First-principles data

Task: estimate the r2SCAN+D3(BJ) result for Hg<sub>2</sub>MgO<sub>4</sub>Zn (Pmm2).
Answer: density 8.882 g/cm³, mean distance to the nearest neighbour 2.065 Å, lattice constant a 4.041 Å, lattice constant b 4.588 Å, lattice constant c 5.596 Å and mean distance from the Hg site to its 5 nearest neighbours 2.302 Å

Q: What does r2SCAN+D3(BJ) give for Te<sub>5</sub>Zr (Cmcm)?
A: The longest distance from Te to its first shell of neighbours is 3.616 Å.

Task: estimate the DFT (r2SCAN) result for CaGe2P2 (R-3m) (-1.6% biaxial strain in the (0001) plane).
Answer: theoretical band gap 0.0 eV

Task: estimate the DFT (PBEsol) result for CsO<sub>4</sub>Rb<sub>2</sub>Re (I-4).
Answer: volume 22 Å³ per atom

Task: estimate the DFT (r2SCAN) result for GaAl3PSb3 (R3m).
Answer: lattice constant a 4.253 Å, lattice constant c 41.67 Å, density 4.174 g/cm³ and mean distance to the nearest neighbour 2.555 Å

Task: estimate the DFT-LDA result for Cd<sub>3</sub>Se<sub>4</sub>Zn (R3m).
Answer: volume 26 Å³ per atom

Experiment gives unstrained SSn (herzenbergite, Pnma) a density of 5.22 g/cm³.
Q: What does r2SCAN+rVV10 give for SSn (P2<sub>1</sub>/m) (under biaxial strain of -2% in the (001) plane)?
A: The lattice constant a is 4.168 Å, the lattice constant b is 3.935 Å, the lattice constant c is 6.057 Å, the density is 5.305 g/cm³, the mean distance to the nearest neighbour is 2.617 Å and the shortest distance from Sn to its first shell of neighbours is 2.617 Å.

Task: estimate the DFT (r2SCAN) result for GeSi<sub>2</sub>Sn (P2/m) (under biaxial strain of +0.5% in the (010) plane).
Answer: longest distance from Ge to its first shell of neighbours 2.567 Å and strain normal to the (010) plane -0.354 %

Task: estimate the DFT (PBEsol) result for MoSn3S6Se2 (C2/m) (at 2 GPa).
Answer: density of states within about 0.4 eV of the Fermi level 0.495 states/eV per atom

Q: What does DFT (r2SCAN) give for B<sub>3</sub>Ti<sub>2</sub>Zr<sub>2</sub> (C2/m)?
A: The density is 4.924 g/cm³, the mean distance to the nearest neighbour is 2.281 Å, the lattice constant a is 11.06 Å, the lattice constant b is 3.418 Å, the lattice constant c is 5.682 Å and the β of the conventional cell is 102.9 °.

Q: What does DFT (PBEsol) give for LaRuGeSi (P21/m)?
A: The bulk modulus is 122 GPa.

Q: What does HSE06+BSE give for Ag2HgSiSSe3 (Cm)?
A: The median energy of the optical transitions is 4.189 eV.